4H-silicon carbide, complex of a nitrogen interstitial defect and a nitrogen interstitial defect, 4H polytype, charge 0, C1 symmetry, local vibrational mode: the 5th highest of 5 found about its light atoms, in a phonon gap by DFT-r2SCAN => kinetic energy fraction of the mode localized on a Si neighbor at 1.66 Å from the defect N 0.17, kinetic energy fraction of the mode localized on a C neighbor at 1.43 Å from the defect N 0.15, kinetic energy fraction of the mode localized on a C atom near the defect 0.12, fraction of the mode's kinetic energy on the defect N atom that is closer to its nearest C 0.10, kinetic energy fraction of the mode localized on a Si neighbor at 1.65 Å from the defect N 0.08, kinetic energy fraction of the mode localized on a C neighbor at 1.46 Å from the defect N 0.05